Computed values

* WMoP2Sb2 in Cm, no. 8, (001) biaxial strain, ε = +1.2%: MACE-MPA-0 (machine-learned potential) V/N 18 A^3/atom